Calculated properties

FeCo$_{2}$NiB$_{4}$ (No. 6), (100) biaxial strain, ε$_{∥}$ = -4.5%, ε$_{⊥}$ = 0; revPBE; net magnetization 0.02 μ_B/atom